compound  space group  case  functional  remark  result
La5Cu4Zn  P4/mmm  -  HSEsol  -  D(E) averaged from about 0.2 eV below to about 0.2 eV above EF 0.715 states/eV per atom
(100)-oriented tetragonal V2MoO6 surface  P42/mnm  slab thickness = 7.0 Å  GGA-PBEsol  -  D(E) averaged from about 0.2 eV below to about 0.2 eV above EF 0.476 states/eV per atom; spin polarization near EF 33.90 %; highest spin moment of any atom 1.007 μB
(110)-oriented CrB-type YGe surface  -  slab thickness = 7.9 Å  optB88-vdW  -  D(E) averaged from about 0.2 eV below to about 0.2 eV above EF 0.883 states/eV per atom
(110)-oriented orthorhombic SrGa2Al surface  Pnma  slab thickness = 9.1 Å  DFT-LDA  -  D(E) averaged from about 0.2 eV below to about 0.2 eV above EF 0.464 states/eV per atom
NbRu3Co2Al4  P4mm  (110) surface, 4.2 Å film  GGA-PBEsol  -  D(E) averaged from about 0.2 eV below to about 0.2 eV above EF 1.061 states/eV per atom; spin polarization near EF -24.68 %; highest spin moment of any atom 1.259 μB
(101)-oriented tetragonal ordered Ba2.5Ca0.5Mg2 surface  P4/mmm  slab thickness = 12.7 Å  r²SCAN+SOC  doubtful  D(E) averaged from about 0.2 eV below to about 0.2 eV above EF 1.141 states/eV per atom
cubic RhAuCuZn  F-43m  -  rMS-RPBEl  -  D(E) averaged from about 0.2 eV below to about 0.2 eV above EF 0.216 states/eV per atom; average vF 8.086 10⁵ m/s
(10-10)-oriented trigonal Ru3Co2 surface  P-3m1  slab thickness = 4.6 Å  r²SCAN  -  D(E) averaged from about 0.2 eV below to about 0.2 eV above EF 1.152 states/eV per atom; spin polarization near EF -12.96 %; highest spin moment of any atom 2.141 μB
La2SbSe  R-3m  (11-20) surface, 11.1 Å film  TM  -  D(E) averaged from about 0.2 eV below to about 0.2 eV above EF 0.528 states/eV per atom
trigonal CrGa2S4  P-3m1  2D sheet, 1 layer thick  rVV10  -  D(E) averaged from about 0.2 eV below to about 0.2 eV above EF 0.398 states/eV per atom; spin polarization near EF -20.80 %; highest spin moment of any atom 2.207 μB; magnetocrystalline anisotropy energy (MAE, easy axis positive) -0.004 meV per atom; E_MCA/A of the film (> 0 for easy axis) -0.040 mJ/m²; element-resolved orbital moment for the most magnetic element -0.013 μB
monoclinic Ba3Ga2  C2/c  -  r²SCAN  -  D(E) averaged from about 0.2 eV below to about 0.2 eV above EF 0.548 states/eV per atom
tetragonal IrCu  P4/nmm  -  r²SCAN+SOC  -  D(E) averaged from about 0.2 eV below to about 0.2 eV above EF 0.688 states/eV per atom; average vF 3.275 10⁵ m/s
Cd2SeTe  P4/nmm  (100) surface, 6.2 Å film  r²SCAN+D4  -  D(E) averaged from about 0.2 eV below to about 0.2 eV above EF 0.295 states/eV per atom
(10-11)-oriented rhombohedral Ru2Pt3 surface  R-3m  slab thickness = 7.0 Å  r²SCAN  -  D(E) averaged from about 0.2 eV below to about 0.2 eV above EF 1.195 states/eV per atom
(11-20)-oriented trigonal TaWMo2C4 surface  P3m1  slab thickness = 7.3 Å  GGA-PBEsol  -  D(E) averaged from about 0.2 eV below to about 0.2 eV above EF 0.563 states/eV per atom
Pu2Ni2Sn  P4/mbm  (100) surface, 7.0 Å film  DFT-LDA  not the ground state  D(E) averaged from about 0.2 eV below to about 0.2 eV above EF 3.593 states/eV per atom; spin polarization near EF 88.25 %; highest spin moment of any atom 4.936 μB
tetragonal CaLa4Te5  I4/mmm  -  DFT-LDA  -  D(E) averaged from about 0.2 eV below to about 0.2 eV above EF 0.534 states/eV per atom
Fe2PtAu  P4/mmm  (110) surface, 7.6 Å film  DFT-LDA  -  D(E) averaged from about 0.2 eV below to about 0.2 eV above EF 0.911 states/eV per atom; spin polarization near EF -53.68 %; highest spin moment of any atom 3.003 μB
(110)-oriented L21 GdPd2In surface  -  slab thickness = 9.5 Å  HSE  -  D(E) averaged from about 0.2 eV below to about 0.2 eV above EF 0.445 states/eV per atom; spin polarization near EF -0.45 %; highest spin moment of any atom 7.105 μB
(100)-oriented tetragonal Th2Pd2In surface  P4/mbm  slab thickness = 3.9 Å  r²SCAN+D3(BJ)-ATM+SOC  -  D(E) averaged from about 0.2 eV below to about 0.2 eV above EF 1.146 states/eV per atom
(10-11)-oriented rhombohedral CoPt2Cu2 surface  R-3m  slab thickness = 4.6 Å  GGA-PBEsol  -  D(E) averaged from about 0.2 eV below to about 0.2 eV above EF 0.834 states/eV per atom; spin polarization near EF -45.52 %; highest spin moment of any atom 2.030 μB
PtNi8  I4/mmm  (100) surface, 3.7 Å film  HSEsol  doubtful: the cells may be in different spin or electronic states, so their differences needn't come from the stated change  D(E) averaged from about 0.2 eV below to about 0.2 eV above EF 0.212 states/eV per atom; spin polarization near EF -7.71 %; highest spin moment of any atom 1.216 μB
(010)-oriented monoclinic Ta3TiC3Si surface  Cm  slab thickness = 4.6 Å  r²SCAN  -  D(E) averaged from about 0.2 eV below to about 0.2 eV above EF 0.365 states/eV per atom
tetragonal Y4ScCu5  P4/mmm  -  HSE12  -  D(E) averaged from about 0.2 eV below to about 0.2 eV above EF 0.474 states/eV per atom